Calculated properties

Fe₁₁Co in #187, Al at the Fe position (AlFe) (site 6 of 6), 9.09% Al substitution; HSE06; average DOS within approximately ±0.4 eV of the Fermi level: 0.487 states/eV per atom; spin polarization P close to the Fermi level: -53.77 %; total spin magnetic moment of the cell: 32.69 μ_B; highest spin moment of any atom: 3.309 μ_B
ZnGa2O4 in I41/amd, Pd substituting for Ga, 1 in 8; r2SCAN; energy of substitution: 4.62 eV
Mg₄NiO₅ in #12; PBEsol; arithmetic mean of the Voigt and Reuss shear moduli: 117.4 GPa; E_VRH: 285.6 GPa; highest spin moment of any atom: 1.550 μ_B; polycrystalline Poisson's ratio ν (Hill average): 0.216; longitudinal sound velocity v_l (polycrystalline): 8.745 km s⁻¹; v_t (polycrystal): 5.262 km s⁻¹
Ba₂V₃O₉ in #4, K at the Ba position (K_Ba) (10-fold site), 1 out of 4; HSE06; computed energy gap between occupied and unoccupied states: 1.981 eV; total spin magnetic moment of the cell: 1 μ_B; highest spin moment of any atom: 0.762 μ_B
Pt3Ni4Ge4 in P3m1, Fe substituting for Pt (14-fold site), 1 in 9; r2SCAN+rVV10 (remark: doubtful); total spin magnetic moment of the cell: 2.1 μ_B
Co2Ni3Cu2 in I4mm, neutral Ni-on-Cu antisite (next to 8 Cu and 4 Ni), 35-atom cell; PBEsol; average DOS within approximately ±0.4 eV of the Fermi level: 1.028 states/eV per atom; spin polarization P close to the Fermi level: -58.61 %; total spin magnetic moment of the cell: 25.39 μ_B; highest spin moment of any atom: 1.716 μ_B
Cs₃Rb₂CuBi₂ in #166; PET-OMat-S (machine-learned potential); arithmetic mean of the Voigt and Reuss shear moduli: 4.68 GPa; E_VRH: 12.31 GPa; stiffness matrix element C11: 20.94 GPa; stiffness matrix element C12: 9.02 GPa; stiffness matrix element C13: 3.42 GPa; stiffness matrix element C33: 26.78 GPa
CdIn₂O₄ in #141, Pd at the In position (PdIn), 1 out of 8; PBEsol+DMFT; max. long-lived d moment (PM state): 0.756 μ_B; largest instantaneous d-shell moment m_inst: 1.188 μ_B
Zr₂Ti₃Ge₄ (010) surface in #14, 13.8 Å thin film; HSEsol; computed VBM–CBM gap: 0.00 eV
Sr5PtAg2 in P-1, Co substituting for Pt, 1 in 4; r2SCAN; average DOS within approximately ±0.4 eV of the Fermi level: 0.667 states/eV per atom
SrAg₂Zn in #160; HSE06; average DOS within approximately ±0.2 eV of the Fermi level: 0.378 states/eV per atom; Fermi velocity averaged over the Fermi surface: 8.907 10⁵ m/s
In₆HgTe₄ (110) surface in #2, 8.1 Å thin film; MS-PBEl; computed E_g^dir: 0.680 eV